According to r²SCAN, TaRh2B2 [Imm2] has a majority-minus-minority spin polarisation of the current of 0.0 %, a minimum plasma energy ħω_p over all directions of 2.53 eV, a largest principal plasma frequency of 4.57 eV, an electron mean free path–resistivity product λρ_0 of 17.2 10⁻¹⁶ Ω m², a (ρλ)_min (best transport axis) of 11.1 10⁻¹⁶ Ω m² and a resistivity × electron MFP, worst axis of 24.8 10⁻¹⁶ Ω m².

At the HSE06+D3 level, K5P3S8 [P1] shows a theoretical minimum direct band gap of 3.89 eV, a theoretical density of 2.24 g/cm3 and an energy relative to the most stable decomposition products of 13 meV atom⁻¹.

At the at 2090 nm, r²SCAN carried to HSE06's gap by Miller's rule level, GaSe [P-6m2] shows a maximum SHG coefficient d for parallel pump and harmonic polarizations at 2090 nm of 26.09 pm/V, a Kurtz–Perry effective NLO coefficient d_KP at a fundamental wavelength of 2090 nm of 18.00 pm/V, a NLO FOM d²/n³ (phase-matched, 2090 nm) of 30.316 pm²/V² and a maximum phase-matched d_eff at 2090 nm of 23.74 pm/V.

At the r²SCAN level, ThMn2AlSi2 [Cmmm] shows a maximum on-site magnetic moment of 2.99 Bohr magnetons, a magnetisation μ_0M of 0.00 T, an absolute value of the spin polarization at E_F of 0.0 % and an energy of the lowest non-ferromagnetic order relative to the ferromagnetic state of -53 meV per magnetic atom.

At the r²SCAN level, ZrTi3C4 [Pm-3m] shows a net magnetization of 0.00 μ_B/atom.

According to r²SCAN+rVV10, Tl2CdSe2 [Ibam] has a total (electronic + ionic) dielectric constant of 24.6.

According to r²SCAN, NaTiNi2 [Fm-3m] has a theoretical density of 5.65 g/cm3, an energy relative to the most stable decomposition products of 617 meV atom⁻¹, a crystal binding energy relative to isolated atoms of 3.48 eV atom⁻¹ and a density of states at the Fermi level of 0.75 per eV per atom.

According to HSE06, LaBiCu2S4 [Pm] has a theoretical VBM–CBM gap of 1.87 eV.

At the r²SCAN+rVV10 level, AgIn2Se3I [P1] shows an effective hole mass m_h* along the direction of largest mass of 3.29 m_e, an energy separation between the highest and second-highest valence bands at the VBM k-point of 0.09 eV, a smallest splitting between the lowest and next conduction bands near the conduction band minimum of 1.49 eV and a closest approach in energy of the top valence band to the next lower band around the VBM of 0.01 eV.

According to HSE06, TiIrBi [F-43m] has a theoretical minimum direct band gap of 1.39 eV.

According to r²SCAN+rVV10, NbO2Br [P4/nmm] has a net magnetization of 0.00 μ_B/atom.

According to r²SCAN, Nb2N3 [P-4m2] has an intrinsic resistivity at 300 K of 68.0 μΩ·cm.

According to PBEsol, at 300 K with vibrations, Al4Si9P3 [P-4m2] has a finite-temperature volume V at 300 K (DFT-PBEsol, vibrations included) of 20.65 Å³/atom.

According to r²SCAN, LiCaSBr [P4/nmm] has an average volume per atom of 22.2 Å³/atom.

According to r²SCAN, IrGeAs [Pmn21] has a theoretical density of 11.03 g/cm3, an energy relative to the most stable decomposition products of 6 meV atom⁻¹ and a crystal binding energy relative to isolated atoms of 5.03 eV atom⁻¹.

According to r²SCAN, MgPd2Be [P4/mmm] has a theoretical density of 7.59 g/cm3, an energy relative to the most stable decomposition products of 22 meV atom⁻¹ and a density of states at the Fermi level of 0.22 per eV per atom.